Within PBEsol, Sb_As× (site 2 of 3) in orthorhombic ordered GaP0.125As0.75Sb0.125 in Pmm2 (relative to the pure elements, supercell of 32 atoms) is found to have a ΔEf of 0.7 eV.
Within PBE, MnP-type nickel monogermanide (001) (5.8 Å thick film) is found to have a mean nearest-neighbour distance of 2.353 angstrom, a film thickness (nucleus to nucleus) of 4.579 angstrom and a shortest interatomic distance of 2.336 angstrom.
Within PW91, Y_Li× (site 3 of 4) in monoclinic Li6LaYBi4 in P2/m (relative to the pure elements, supercell of 24 atoms) is found to have a ΔEf of 0.3 eV.
Within PBEsol, In_Mg (next to 10 Mg and 2 Sb) in orthorhombic Mg6CuSb in Amm2 (4.17% In substitution) is found to have a density of states N(E) averaged over approximately EF ± 0.4 eV of 0.352 states/eV per atom.
Within PBE, orthorhombic CoNiGe2 (010) in Pmn21 (10.7 Å thick film) is found to have a density of states N(E) averaged over approximately EF ± 0.2 eV of 0.836 states/eV per atom.
rhombohedral ordered Zr0.5Ti0.5Ge (11-20) in R-3m (7.6 Å thick film) was studied in LDA (remark: doubtful: it includes the strain energy of another functional's geometry), where its surface energy σ equals 2.1 J m⁻².
monoclinic ordered In0.25Ga0.75N (010) in Cm (8.2 Å thick film) was studied in PBEsol, where its surface energy σ equals 1.6 J m⁻².
Within rev-vdW-DF2, an isolated sheet of monoclinic ordered W0.5Mo0.5Se2 in C2/m (N = 3 layers) is found to have an ionization potential of 5.1 eV.